Simulation summary

Boltzmann equation in PET-MAD, on a structure that the potential relaxed and DFT didn't run on orthorhombic VCuK2S4 [Fddd], temperature: 300 finished: mean lattice thermal conductivity at 300 K by the Boltzmann equation in a learned potential = 0.60 W/(m K), lattice thermal conductivity in its best direction at 300 K by the Boltzmann equation in a learned potential = 1.13 W/(m K), lattice thermal conductivity in its worst direction at 300 K by the Boltzmann equation in a learned potential = 0.28 W/(m K), ratio of the best direction's lattice thermal conductivity to the worst's at 300 K by the Boltzmann equation in a learned potential = 4.04, mean lattice thermal conductivity with one isotope of each element at 300 K by the Boltzmann equation in a learned potential = 0.61 W/(m K), mean width of the phonons, as a share of their frequency, at 300 K by the Boltzmann equation in a learned potential = 7.5 %
Boltzmann equation in PET-MAD, on a structure that the potential relaxed and DFT didn't run on cubic RuTe2, temperature: 300 finished: mean lattice thermal conductivity at 300 K by the Boltzmann equation in a learned potential = 13.70 W/(m K), lattice thermal conductivity in its best direction at 300 K by the Boltzmann equation in a learned potential = 13.70 W/(m K), lattice thermal conductivity in its worst direction at 300 K by the Boltzmann equation in a learned potential = 13.7 W/(m K), ratio of the best direction's lattice thermal conductivity to the worst's at 300 K by the Boltzmann equation in a learned potential = 1.00, mean lattice thermal conductivity with one isotope of each element at 300 K by the Boltzmann equation in a learned potential = 15.09 W/(m K), mean width of the phonons, as a share of their frequency, at 300 K by the Boltzmann equation in a learned potential = 0.3 %
Boltzmann equation in PET-MAD (on a structure that the potential relaxed and DFT didn't) run on monoclinic PtMg4O6 [C2/m], temperature: 300, grain: 20 finished: mean lattice thermal conductivity at 300 K by the Boltzmann equation in a learned potential = 10.40 W/(m K), lattice thermal conductivity in its best direction at 300 K by the Boltzmann equation in a learned potential = 12.10 W/(m K), lattice thermal conductivity in its worst direction at 300 K by the Boltzmann equation in a learned potential = 8.90 W/(m K), ratio of the best direction's lattice thermal conductivity to the worst's at 300 K by the Boltzmann equation in a learned potential = 1.36, mean lattice thermal conductivity with one isotope of each element at 300 K by the Boltzmann equation in a learned potential = 10.60 W/(m K), mean width of the phonons, as a share of their frequency, at 300 K by the Boltzmann equation in a learned potential = 1.6 %
Boltzmann equation in PET-MAD (on a structure that the potential relaxed and DFT didn't) run on SrTa2S4 [Imm2], temperature: 300 finished: mean lattice thermal conductivity at 300 K by the Boltzmann equation in a learned potential = 11.10 W/(m K), lattice thermal conductivity in its best direction at 300 K by the Boltzmann equation in a learned potential = 16.60 W/(m K), lattice thermal conductivity in its worst direction at 300 K by the Boltzmann equation in a learned potential = 5.20 W/(m K), ratio of the best direction's lattice thermal conductivity to the worst's at 300 K by the Boltzmann equation in a learned potential = 3.19, mean lattice thermal conductivity with one isotope of each element at 300 K by the Boltzmann equation in a learned potential = 11.30 W/(m K), mean width of the phonons, as a share of their frequency, at 300 K by the Boltzmann equation in a learned potential = 0.8 %
Boltzmann equation in PET-MAD, on a structure that the potential relaxed and DFT didn't run on trigonal ZnYAsS [P3m1], temperature: 300 finished: mean lattice thermal conductivity at 300 K by the Boltzmann equation in a learned potential = 6.80 W/(m K), lattice thermal conductivity in its best direction at 300 K by the Boltzmann equation in a learned potential = 7.29 W/(m K), lattice thermal conductivity in its worst direction at 300 K by the Boltzmann equation in a learned potential = 5.84 W/(m K), ratio of the best direction's lattice thermal conductivity to the worst's at 300 K by the Boltzmann equation in a learned potential = 1.25, mean lattice thermal conductivity with one isotope of each element at 300 K by the Boltzmann equation in a learned potential = 6.86 W/(m K), mean width of the phonons, as a share of their frequency, at 300 K by the Boltzmann equation in a learned potential = 1.7 %
Boltzmann equation in PET-MAD, on a structure that the potential relaxed and DFT didn't run on Cs2Au2TiTe4 [P42/mcm], temperature: 300 finished: mean lattice thermal conductivity at 300 K by the Boltzmann equation in a learned potential = 0.42 W/(m K), lattice thermal conductivity in its best direction at 300 K by the Boltzmann equation in a learned potential = 0.47 W/(m K), lattice thermal conductivity in its worst direction at 300 K by the Boltzmann equation in a learned potential = 0.33 W/(m K), ratio of the best direction's lattice thermal conductivity to the worst's at 300 K by the Boltzmann equation in a learned potential = 1.43, mean lattice thermal conductivity with one isotope of each element at 300 K by the Boltzmann equation in a learned potential = 0.44 W/(m K), mean width of the phonons, as a share of their frequency, at 300 K by the Boltzmann equation in a learned potential = 7.3 %
Boltzmann equation in PET-OMat (on a structure that the potential relaxed and DFT didn't) run on LaZnAsO [R-3m], temperature: 300 finished: mean lattice thermal conductivity at 300 K by the Boltzmann equation in a learned potential = 5.00 W/(m K), lattice thermal conductivity in its best direction at 300 K by the Boltzmann equation in a learned potential = 6.10 W/(m K), lattice thermal conductivity in its worst direction at 300 K by the Boltzmann equation in a learned potential = 2.80 W/(m K), ratio of the best direction's lattice thermal conductivity to the worst's at 300 K by the Boltzmann equation in a learned potential = 2.20, mean lattice thermal conductivity with one isotope of each element at 300 K by the Boltzmann equation in a learned potential = 5.00 W/(m K), mean width of the phonons, as a share of their frequency, at 300 K by the Boltzmann equation in a learned potential = 2.8 %
Boltzmann equation in PET-MAD, on a structure that the potential relaxed and DFT didn't run on Bi2GeO5 [Cmc21], temperature: 300 finished: mean lattice thermal conductivity at 300 K by the Boltzmann equation in a learned potential = 1.45 W/(m K), lattice thermal conductivity in its best direction at 300 K by the Boltzmann equation in a learned potential = 1.89 W/(m K), lattice thermal conductivity in its worst direction at 300 K by the Boltzmann equation in a learned potential = 1.08 W/(m K), ratio of the best direction's lattice thermal conductivity to the worst's at 300 K by the Boltzmann equation in a learned potential = 1.74, mean lattice thermal conductivity with one isotope of each element at 300 K by the Boltzmann equation in a learned potential = 1.46 W/(m K), mean width of the phonons, as a share of their frequency, at 300 K by the Boltzmann equation in a learned potential = 4.8 %
Boltzmann equation in PET-OMat, on a structure that the potential relaxed and DFT didn't run on tetragonal ScDyOS2 [P4/nmm], temperature: 300 finished: mean lattice thermal conductivity at 300 K by the Boltzmann equation in a learned potential = 5.36 W/(m K), lattice thermal conductivity in its best direction at 300 K by the Boltzmann equation in a learned potential = 7.59 W/(m K), lattice thermal conductivity in its worst direction at 300 K by the Boltzmann equation in a learned potential = 0.89 W/(m K), ratio of the best direction's lattice thermal conductivity to the worst's at 300 K by the Boltzmann equation in a learned potential = 8.53, mean lattice thermal conductivity with one isotope of each element at 300 K by the Boltzmann equation in a learned potential = 5.38 W/(m K), mean width of the phonons, as a share of their frequency, at 300 K by the Boltzmann equation in a learned potential = 2.1 %
Boltzmann equation in PET-MAD, on a structure that the potential relaxed and DFT didn't run on orthorhombic BaB2S4 [Cccm], temperature: 300 finished: mean lattice thermal conductivity at 300 K by the Boltzmann equation in a learned potential = 7.20 W/(m K), lattice thermal conductivity in its best direction at 300 K by the Boltzmann equation in a learned potential = 15.91 W/(m K), lattice thermal conductivity in its worst direction at 300 K by the Boltzmann equation in a learned potential = 2.78 W/(m K), ratio of the best direction's lattice thermal conductivity to the worst's at 300 K by the Boltzmann equation in a learned potential = 5.72, mean lattice thermal conductivity with one isotope of each element at 300 K by the Boltzmann equation in a learned potential = 7.46 W/(m K), mean width of the phonons, as a share of their frequency, at 300 K by the Boltzmann equation in a learned potential = 1.6 %
Boltzmann equation in PET-MAD (on a structure that the potential relaxed and DFT didn't) run on MgP2O6 [P-31m], temperature: 300 finished: mean lattice thermal conductivity at 300 K by the Boltzmann equation in a learned potential = 34.00 W/(m K), lattice thermal conductivity in its best direction at 300 K by the Boltzmann equation in a learned potential = 43.80 W/(m K), lattice thermal conductivity in its worst direction at 300 K by the Boltzmann equation in a learned potential = 14.2 W/(m K), ratio of the best direction's lattice thermal conductivity to the worst's at 300 K by the Boltzmann equation in a learned potential = 3.08, mean lattice thermal conductivity with one isotope of each element at 300 K by the Boltzmann equation in a learned potential = 34.70 W/(m K), mean width of the phonons, as a share of their frequency, at 300 K by the Boltzmann equation in a learned potential = 0.7 %
Boltzmann equation in PET-MAD, on a structure that the potential relaxed and DFT didn't run on orthorhombic KRbSe3 [Cmc2_1], temperature: 300 finished: mean lattice thermal conductivity at 300 K by the Boltzmann equation in a learned potential = 0.54 W/(m K), lattice thermal conductivity in its best direction at 300 K by the Boltzmann equation in a learned potential = 0.62 W/(m K), lattice thermal conductivity in its worst direction at 300 K by the Boltzmann equation in a learned potential = 0.49 W/(m K), ratio of the best direction's lattice thermal conductivity to the worst's at 300 K by the Boltzmann equation in a learned potential = 1.26, mean lattice thermal conductivity with one isotope of each element at 300 K by the Boltzmann equation in a learned potential = 0.55 W/(m K), mean width of the phonons, as a share of their frequency, at 300 K by the Boltzmann equation in a learned potential = 5.0 %
Boltzmann equation in PET-MAD, on a structure that the potential relaxed and DFT didn't run on KTa(BO3)2 [R-3], temperature: 300 finished: mean lattice thermal conductivity at 300 K by the Boltzmann equation in a learned potential = 2.62 W/(m K), lattice thermal conductivity in its best direction at 300 K by the Boltzmann equation in a learned potential = 3.43 W/(m K), lattice thermal conductivity in its worst direction at 300 K by the Boltzmann equation in a learned potential = 1.02 W/(m K), ratio of the best direction's lattice thermal conductivity to the worst's at 300 K by the Boltzmann equation in a learned potential = 3.36, mean lattice thermal conductivity with one isotope of each element at 300 K by the Boltzmann equation in a learned potential = 2.65 W/(m K), mean width of the phonons, as a share of their frequency, at 300 K by the Boltzmann equation in a learned potential = 3.9 %
Boltzmann equation in PET-MAD, on a structure that the potential relaxed and DFT didn't run on cubic WK2O4 [Fd-3m], temperature: 300 finished: mean lattice thermal conductivity at 300 K by the Boltzmann equation in a learned potential = 1.70 W/(m K), lattice thermal conductivity in its best direction at 300 K by the Boltzmann equation in a learned potential = 1.70 W/(m K), lattice thermal conductivity in its worst direction at 300 K by the Boltzmann equation in a learned potential = 1.70 W/(m K), ratio of the best direction's lattice thermal conductivity to the worst's at 300 K by the Boltzmann equation in a learned potential = 1.00, mean lattice thermal conductivity with one isotope of each element at 300 K by the Boltzmann equation in a learned potential = 1.72 W/(m K), mean width of the phonons, as a share of their frequency, at 300 K by the Boltzmann equation in a learned potential = 4.7 %
Boltzmann equation in PET-OMat, on a structure that the potential relaxed and DFT didn't run on rhombohedral CeSrN2 [R-3m], temperature: 300 finished: mean lattice thermal conductivity at 300 K by the Boltzmann equation in a learned potential = 5.45 W/(m K), lattice thermal conductivity in its best direction at 300 K by the Boltzmann equation in a learned potential = 6.02 W/(m K), lattice thermal conductivity in its worst direction at 300 K by the Boltzmann equation in a learned potential = 4.32 W/(m K), ratio of the best direction's lattice thermal conductivity to the worst's at 300 K by the Boltzmann equation in a learned potential = 1.40, mean lattice thermal conductivity with one isotope of each element at 300 K by the Boltzmann equation in a learned potential = 5.46 W/(m K), mean width of the phonons, as a share of their frequency, at 300 K by the Boltzmann equation in a learned potential = 3.9 %
Boltzmann equation in PET-OMat, on a structure that the potential relaxed and DFT didn't run on tetragonal VLi3O4 [I-42m], temperature: 300 finished: mean lattice thermal conductivity at 300 K by the Boltzmann equation in a learned potential = 12.49 W/(m K), lattice thermal conductivity in its best direction at 300 K by the Boltzmann equation in a learned potential = 12.70 W/(m K), lattice thermal conductivity in its worst direction at 300 K by the Boltzmann equation in a learned potential = 12.05 W/(m K), ratio of the best direction's lattice thermal conductivity to the worst's at 300 K by the Boltzmann equation in a learned potential = 1.05, mean lattice thermal conductivity with one isotope of each element at 300 K by the Boltzmann equation in a learned potential = 12.61 W/(m K), mean width of the phonons, as a share of their frequency, at 300 K by the Boltzmann equation in a learned potential = 1.5 %
Boltzmann equation in PET-MAD, on a structure that the potential relaxed and DFT didn't run on trigonal WAl2O6 [P-31m], temperature: 300 finished: mean lattice thermal conductivity at 300 K by the Boltzmann equation in a learned potential = 20.00 W/(m K), lattice thermal conductivity in its best direction at 300 K by the Boltzmann equation in a learned potential = 21.41 W/(m K), lattice thermal conductivity in its worst direction at 300 K by the Boltzmann equation in a learned potential = 19.29 W/(m K), ratio of the best direction's lattice thermal conductivity to the worst's at 300 K by the Boltzmann equation in a learned potential = 1.11, mean lattice thermal conductivity with one isotope of each element at 300 K by the Boltzmann equation in a learned potential = 20.20 W/(m K), mean width of the phonons, as a share of their frequency, at 300 K by the Boltzmann equation in a learned potential = 1.0 %
Boltzmann equation in PET-MAD, on a structure that the potential relaxed and DFT didn't run on cubic WNa2O4 [Fd-3m], temperature: 300 finished: mean lattice thermal conductivity at 300 K by the Boltzmann equation in a learned potential = 2.53 W/(m K), lattice thermal conductivity in its best direction at 300 K by the Boltzmann equation in a learned potential = 2.53 W/(m K), lattice thermal conductivity in its worst direction at 300 K by the Boltzmann equation in a learned potential = 2.53 W/(m K), ratio of the best direction's lattice thermal conductivity to the worst's at 300 K by the Boltzmann equation in a learned potential = 1.00, mean lattice thermal conductivity with one isotope of each element at 300 K by the Boltzmann equation in a learned potential = 2.57 W/(m K), mean width of the phonons, as a share of their frequency, at 300 K by the Boltzmann equation in a learned potential = 3.3 %
Boltzmann equation in PET-MAD (on a structure that the potential relaxed and DFT didn't) run on orthorhombic PtBaS2 [Cmcm], temperature: 300 finished: mean lattice thermal conductivity at 300 K by the Boltzmann equation in a learned potential = 1.60 W/(m K), lattice thermal conductivity in its best direction at 300 K by the Boltzmann equation in a learned potential = 2.30 W/(m K), lattice thermal conductivity in its worst direction at 300 K by the Boltzmann equation in a learned potential = 1.10 W/(m K), ratio of the best direction's lattice thermal conductivity to the worst's at 300 K by the Boltzmann equation in a learned potential = 2.17, mean lattice thermal conductivity with one isotope of each element at 300 K by the Boltzmann equation in a learned potential = 1.60 W/(m K), mean width of the phonons, as a share of their frequency, at 300 K by the Boltzmann equation in a learned potential = 3.6 %
Boltzmann equation in PET-OMAD (on a structure that the potential relaxed and DFT didn't) run on tetragonal SrBaB4C4 [I422], temperature: 300 finished: mean lattice thermal conductivity at 300 K by the Boltzmann equation in a learned potential = 23.00 W/(m K), lattice thermal conductivity in its best direction at 300 K by the Boltzmann equation in a learned potential = 30.50 W/(m K), lattice thermal conductivity in its worst direction at 300 K by the Boltzmann equation in a learned potential = 8.00 W/(m K), ratio of the best direction's lattice thermal conductivity to the worst's at 300 K by the Boltzmann equation in a learned potential = 3.81, mean lattice thermal conductivity with one isotope of each element at 300 K by the Boltzmann equation in a learned potential = 25.40 W/(m K), mean width of the phonons, as a share of their frequency, at 300 K by the Boltzmann equation in a learned potential = 0.9 %
Boltzmann equation in PET-OMAD (on a structure that the potential relaxed and DFT didn't) run on trigonal ZrSc2SrS6 [P-31m], temperature: 300 finished: mean lattice thermal conductivity at 300 K by the Boltzmann equation in a learned potential = 3.20 W/(m K), lattice thermal conductivity in its best direction at 300 K by the Boltzmann equation in a learned potential = 3.90 W/(m K), lattice thermal conductivity in its worst direction at 300 K by the Boltzmann equation in a learned potential = 1.90 W/(m K), ratio of the best direction's lattice thermal conductivity to the worst's at 300 K by the Boltzmann equation in a learned potential = 2.01, mean lattice thermal conductivity with one isotope of each element at 300 K by the Boltzmann equation in a learned potential = 3.20 W/(m K), mean width of the phonons, as a share of their frequency, at 300 K by the Boltzmann equation in a learned potential = 2.5 %
Boltzmann equation in PET-MAD, on a structure that the potential relaxed and DFT didn't run on rhombohedral BeLi2BrCl3 [R-3], temperature: 300 finished: mean lattice thermal conductivity at 300 K by the Boltzmann equation in a learned potential = 0.48 W/(m K), lattice thermal conductivity in its best direction at 300 K by the Boltzmann equation in a learned potential = 0.68 W/(m K), lattice thermal conductivity in its worst direction at 300 K by the Boltzmann equation in a learned potential = 0.38 W/(m K), ratio of the best direction's lattice thermal conductivity to the worst's at 300 K by the Boltzmann equation in a learned potential = 1.77, mean lattice thermal conductivity with one isotope of each element at 300 K by the Boltzmann equation in a learned potential = 0.49 W/(m K), mean width of the phonons, as a share of their frequency, at 300 K by the Boltzmann equation in a learned potential = 6.2 %
Boltzmann equation in PET-MAD, on a structure that the potential relaxed and DFT didn't run on NaCo2AuO4 [P-6m2], temperature: 300 finished: mean lattice thermal conductivity at 300 K by the Boltzmann equation in a learned potential = 41.13 W/(m K), lattice thermal conductivity in its best direction at 300 K by the Boltzmann equation in a learned potential = 58.64 W/(m K), lattice thermal conductivity in its worst direction at 300 K by the Boltzmann equation in a learned potential = 6.13 W/(m K), ratio of the best direction's lattice thermal conductivity to the worst's at 300 K by the Boltzmann equation in a learned potential = 9.56, mean lattice thermal conductivity with one isotope of each element at 300 K by the Boltzmann equation in a learned potential = 41.16 W/(m K), mean width of the phonons, as a share of their frequency, at 300 K by the Boltzmann equation in a learned potential = 0.6 %
Boltzmann equation in PET-OMat, on a structure that the potential relaxed and DFT didn't run on orthorhombic NdAgTe2 [P2_12_12], temperature: 300 finished: mean lattice thermal conductivity at 300 K by the Boltzmann equation in a learned potential = 0.56 W/(m K), lattice thermal conductivity in its best direction at 300 K by the Boltzmann equation in a learned potential = 0.59 W/(m K), lattice thermal conductivity in its worst direction at 300 K by the Boltzmann equation in a learned potential = 0.54 W/(m K), ratio of the best direction's lattice thermal conductivity to the worst's at 300 K by the Boltzmann equation in a learned potential = 1.10, mean lattice thermal conductivity with one isotope of each element at 300 K by the Boltzmann equation in a learned potential = 0.56 W/(m K), mean width of the phonons, as a share of their frequency, at 300 K by the Boltzmann equation in a learned potential = 6.8 %
Boltzmann equation in PET-MAD, on a structure that the potential relaxed and DFT didn't run on LiGaF3 [P-1], temperature: 300 finished: mean lattice thermal conductivity at 300 K by the Boltzmann equation in a learned potential = 1.91 W/(m K), lattice thermal conductivity in its best direction at 300 K by the Boltzmann equation in a learned potential = 2.10 W/(m K), lattice thermal conductivity in its worst direction at 300 K by the Boltzmann equation in a learned potential = 1.62 W/(m K), ratio of the best direction's lattice thermal conductivity to the worst's at 300 K by the Boltzmann equation in a learned potential = 1.30, mean lattice thermal conductivity with one isotope of each element at 300 K by the Boltzmann equation in a learned potential = 1.91 W/(m K), mean width of the phonons, as a share of their frequency, at 300 K by the Boltzmann equation in a learned potential = 7.4 %
Boltzmann equation in PET-MAD, on a structure that the potential relaxed and DFT didn't run on trigonal HgCa3O4 [P-3m1], temperature: 300 finished: mean lattice thermal conductivity at 300 K by the Boltzmann equation in a learned potential = 8.52 W/(m K), lattice thermal conductivity in its best direction at 300 K by the Boltzmann equation in a learned potential = 9.21 W/(m K), lattice thermal conductivity in its worst direction at 300 K by the Boltzmann equation in a learned potential = 7.13 W/(m K), ratio of the best direction's lattice thermal conductivity to the worst's at 300 K by the Boltzmann equation in a learned potential = 1.29, mean lattice thermal conductivity with one isotope of each element at 300 K by the Boltzmann equation in a learned potential = 8.66 W/(m K), mean width of the phonons, as a share of their frequency, at 300 K by the Boltzmann equation in a learned potential = 2.1 %
Boltzmann equation in PET-MAD, on a structure that the potential relaxed and DFT didn't run on orthorhombic CuSrO2Cl [Cmme], temperature: 300 finished: mean lattice thermal conductivity at 300 K by the Boltzmann equation in a learned potential = 4.74 W/(m K), lattice thermal conductivity in its best direction at 300 K by the Boltzmann equation in a learned potential = 11.16 W/(m K), lattice thermal conductivity in its worst direction at 300 K by the Boltzmann equation in a learned potential = 1.11 W/(m K), ratio of the best direction's lattice thermal conductivity to the worst's at 300 K by the Boltzmann equation in a learned potential = 10.07, mean lattice thermal conductivity with one isotope of each element at 300 K by the Boltzmann equation in a learned potential = 4.85 W/(m K), mean width of the phonons, as a share of their frequency, at 300 K by the Boltzmann equation in a learned potential = 3.9 %
Boltzmann equation in PET-MAD, on a structure that the potential relaxed and DFT didn't run on orthorhombic Al2CaSe4 [Cccm], temperature: 300, grain: 50 finished: mean lattice thermal conductivity at 300 K by the Boltzmann equation in a learned potential = 1.67 W/(m K), lattice thermal conductivity in its best direction at 300 K by the Boltzmann equation in a learned potential = 2.73 W/(m K), lattice thermal conductivity in its worst direction at 300 K by the Boltzmann equation in a learned potential = 1.09 W/(m K), ratio of the best direction's lattice thermal conductivity to the worst's at 300 K by the Boltzmann equation in a learned potential = 2.50, mean lattice thermal conductivity with one isotope of each element at 300 K by the Boltzmann equation in a learned potential = 1.69 W/(m K), mean width of the phonons, as a share of their frequency, at 300 K by the Boltzmann equation in a learned potential = 2.5 %
Boltzmann equation in PET-MAD, on a structure that the potential relaxed and DFT didn't run on orthorhombic RuFe2Te6 [Pnnm], temperature: 300 finished: mean lattice thermal conductivity at 300 K by the Boltzmann equation in a learned potential = 12.56 W/(m K), lattice thermal conductivity in its best direction at 300 K by the Boltzmann equation in a learned potential = 13.60 W/(m K), lattice thermal conductivity in its worst direction at 300 K by the Boltzmann equation in a learned potential = 10.93 W/(m K), ratio of the best direction's lattice thermal conductivity to the worst's at 300 K by the Boltzmann equation in a learned potential = 1.24, mean lattice thermal conductivity with one isotope of each element at 300 K by the Boltzmann equation in a learned potential = 13.23 W/(m K), mean width of the phonons, as a share of their frequency, at 300 K by the Boltzmann equation in a learned potential = 0.5 %
Boltzmann equation in PET-MAD, on a structure that the potential relaxed and DFT didn't run on rhombohedral InYTe3 [R3m], temperature: 300 finished: mean lattice thermal conductivity at 300 K by the Boltzmann equation in a learned potential = 4.09 W/(m K), lattice thermal conductivity in its best direction at 300 K by the Boltzmann equation in a learned potential = 5.65 W/(m K), lattice thermal conductivity in its worst direction at 300 K by the Boltzmann equation in a learned potential = 0.97 W/(m K), ratio of the best direction's lattice thermal conductivity to the worst's at 300 K by the Boltzmann equation in a learned potential = 5.82, mean lattice thermal conductivity with one isotope of each element at 300 K by the Boltzmann equation in a learned potential = 4.14 W/(m K), mean width of the phonons, as a share of their frequency, at 300 K by the Boltzmann equation in a learned potential = 1.2 %
Boltzmann equation in PET-MAD, on a structure that the potential relaxed and DFT didn't run on orthorhombic Sn2HgSrO6 [Pmc2_1], temperature: 300 finished: mean lattice thermal conductivity at 300 K by the Boltzmann equation in a learned potential = 2.41 W/(m K), lattice thermal conductivity in its best direction at 300 K by the Boltzmann equation in a learned potential = 2.56 W/(m K), lattice thermal conductivity in its worst direction at 300 K by the Boltzmann equation in a learned potential = 2.23 W/(m K), ratio of the best direction's lattice thermal conductivity to the worst's at 300 K by the Boltzmann equation in a learned potential = 1.15, mean lattice thermal conductivity with one isotope of each element at 300 K by the Boltzmann equation in a learned potential = 2.42 W/(m K), mean width of the phonons, as a share of their frequency, at 300 K by the Boltzmann equation in a learned potential = 3.3 %
Boltzmann equation in PET-MAD, on a structure that the potential relaxed and DFT didn't run on HfSeS [P3m1], temperature: 300 finished: mean lattice thermal conductivity at 300 K by the Boltzmann equation in a learned potential = 8.03 W/(m K), lattice thermal conductivity in its best direction at 300 K by the Boltzmann equation in a learned potential = 11.59 W/(m K), lattice thermal conductivity in its worst direction at 300 K by the Boltzmann equation in a learned potential = 0.92 W/(m K), ratio of the best direction's lattice thermal conductivity to the worst's at 300 K by the Boltzmann equation in a learned potential = 12.55, mean lattice thermal conductivity with one isotope of each element at 300 K by the Boltzmann equation in a learned potential = 8.09 W/(m K), mean width of the phonons, as a share of their frequency, at 300 K by the Boltzmann equation in a learned potential = 3.3 %